DFT results

crystal & space group & theory & bulk modulus [GPa] \\
\hline
Al2SiS & I-42d & r2SCAN meta-GGA & 72 \\